Simulation summary

r2SCAN with spin–orbit coupling run on monoclinic KCN4HO5 [No. 9] finished: valence-band spin-splitting energy = 0.00 meV, spin-splitting energy ΔE (CB) = 0.00 meV
r2SCAN with spin–orbit coupling run on trigonal MgInGaF6 [No. 149] finished: valence-band spin-splitting energy = 0.00 meV, spin-splitting energy ΔE (CB) = 0.00 meV
r2SCAN with spin–orbit coupling run on triclinic C15H12N4O4 [No. 2] finished: valence-band spin-splitting energy = 0.00 meV, valence-band linear Rashba/Dresselhaus spin-splitting coefficient = 0.00 eV Å, spin-splitting energy ΔE (CB) = 0.00 meV, conduction band spin splitting parameter αc = 0.00 eV Å
r2SCAN with spin–orbit coupling run on hexagonal Cs4KNaSb2 [No. 187] finished: valence-band spin-splitting energy = 16 meV, valence-band linear Rashba/Dresselhaus spin-splitting coefficient = 0.19 eV Å, spin-splitting energy ΔE (CB) = 0.00 meV
r2SCAN with spin–orbit coupling run on monoclinic BaPb2O2S [No. 11] finished: valence-band spin-splitting energy = 0.00 meV, valence-band linear Rashba/Dresselhaus spin-splitting coefficient = 0.00 eV Å, spin-splitting energy ΔE (CB) = 0.00 meV, conduction band spin splitting parameter αc = 0.00 eV Å
r2SCAN with spin–orbit coupling run on monoclinic Na2Pb3Br8 [No. 12] finished: valence-band spin-splitting energy = 0.00 meV, valence-band linear Rashba/Dresselhaus spin-splitting coefficient = 0.00 eV Å, spin-splitting energy ΔE (CB) = 0.00 meV, conduction band spin splitting parameter αc = 0.00 eV Å
r2SCAN with spin–orbit coupling run on monoclinic KNaPb2F6 [No. 14] finished: valence-band spin-splitting energy = 0.00 meV, valence-band linear Rashba/Dresselhaus spin-splitting coefficient = 0.00 eV Å, spin-splitting energy ΔE (CB) = 0.00 meV, conduction band spin splitting parameter αc = 0.00 eV Å
r2SCAN with spin–orbit coupling run on rhombohedral scandium oxide (Sc2O3) [No. 167] finished: valence-band spin-splitting energy = 0.00 meV, valence-band linear Rashba/Dresselhaus spin-splitting coefficient = 0.00 eV Å, spin-splitting energy ΔE (CB) = 0.00 meV, conduction band spin splitting parameter αc = 0.00 eV Å
r2SCAN with spin–orbit coupling run on trigonal AcTc2O8I [No. 164] finished: valence-band spin-splitting energy = 0.00 meV, valence-band linear Rashba/Dresselhaus spin-splitting coefficient = 0.00 eV Å, spin-splitting energy ΔE (CB) = 0.00 meV, conduction band spin splitting parameter αc = 0.00 eV Å
r2SCAN with spin–orbit coupling run on C22H40N14S4 [P-1] finished: valence-band spin-splitting energy = 0.00 meV, valence-band linear Rashba/Dresselhaus spin-splitting coefficient = 0.00 eV Å, spin-splitting energy ΔE (CB) = 0.00 meV, conduction band spin splitting parameter αc = 0.00 eV Å
r2SCAN with spin–orbit coupling run on trigonal Rb2Sc2In2O7 [No. 162] finished: valence-band spin-splitting energy = 0.00 meV, valence-band linear Rashba/Dresselhaus spin-splitting coefficient = 0.00 eV Å, spin-splitting energy ΔE (CB) = 0.00 meV, conduction band spin splitting parameter αc = 0.00 eV Å
r2SCAN with spin–orbit coupling run on Ag2SnTe2S [Cmc21] finished: valence-band spin-splitting energy = 21 meV, spin-splitting energy ΔE (CB) = 65 meV, conduction band spin splitting parameter αc = 2.0 eV Å
r2SCAN with spin–orbit coupling run on Sr5Ga2As6 [Pbam] finished: valence-band spin-splitting energy = 0.00 meV, valence-band linear Rashba/Dresselhaus spin-splitting coefficient = 0.00 eV Å, spin-splitting energy ΔE (CB) = 0.00 meV, conduction band spin splitting parameter αc = 0.00 eV Å
r2SCAN with spin–orbit coupling run on monoclinic Sn2O(C4O4)·H2O [No. 12] finished: valence-band spin-splitting energy = 0.00 meV, valence-band linear Rashba/Dresselhaus spin-splitting coefficient = 0.00 eV Å, spin-splitting energy ΔE (CB) = 0.00 meV, conduction band spin splitting parameter αc = 0.00 eV Å
r2SCAN with spin–orbit coupling run on Ti2FeNiSb2 [R3m] finished: valence-band spin-splitting energy = 0.00 meV, valence-band linear Rashba/Dresselhaus spin-splitting coefficient = 0.08 eV Å, spin-splitting energy ΔE (CB) = 14 meV
r2SCAN with spin–orbit coupling run on orthorhombic Sn2Se3S [No. 31] finished: valence-band spin-splitting energy = 1 meV, spin-splitting energy ΔE (CB) = 9 meV, conduction band spin splitting parameter αc = 0.26 eV Å